Computed values

Formula  Space group  Method  Result
Sr3Pd3Ga2  Pnma  DFT (r2SCAN)  average QTAIM atomic volume of Sr 20.7 Å³; average QTAIM atomic volume of Pd 30.4 Å³; average QTAIM atomic volume of Ga 21.2 Å³
Pd5AgS  P4/mmm  DFT (r2SCAN)  average QTAIM atomic volume of Pd 15.9 Å³; average QTAIM atomic volume of Ag 15.3 Å³; average QTAIM atomic volume of S 13.4 Å³